GaPt<sub>3</sub>BaSi [Cmcm] | r²SCAN | DOS at E<sub>F</sub>: 0.30 per eV per atom
RhNbTa<sub>4</sub> [Cmmm] | r²SCAN | DOS at E<sub>F</sub>: 0.53 per eV per atom
Cu<sub>2</sub>Ni<sub>5</sub>Fe [I4/mmm] | r²SCAN | DOS at E<sub>F</sub>: 0.53 per eV per atom
BiRh2Te3 [P-3m1] | r2SCAN+rVV10 | DOS at E<sub>F</sub>: 0.19 per eV per atom
AlGa<sub>2</sub>Ti<sub>9</sub> [P4/mmm] | r²SCAN | DOS at E<sub>F</sub>: 0.87 per eV per atom
MoW<sub>2</sub> [I4/mmm] | r²SCAN | DOS at E<sub>F</sub>: 0.43 per eV per atom
Sn<sub>3</sub>Y<sub>5</sub> [P6<sub>3</sub>/mcm] | r²SCAN | DOS at E<sub>F</sub>: 0.51 per eV per atom
CdSnSb2 [I-42d] | r2SCAN+rVV10 | DOS at E<sub>F</sub>: 0.001 per eV per atom
Sr<sub>5</sub>O<sub>14</sub>P<sub>3</sub> [P6<sub>3</sub>/m] | r²SCAN | DOS at E<sub>F</sub>: 0.065 per eV per atom
RuIrZn6 [Pmm2] | r²SCAN | DOS at E<sub>F</sub>: 0.28 per eV per atom
NiAgF<sub>2</sub> [R-3m] | r2SCAN+U+rVV10 | DOS at E<sub>F</sub>: 0.072 per eV per atom
Pd8ZnSb2 [Immm] | r²SCAN | DOS at E<sub>F</sub>: 0.28 per eV per atom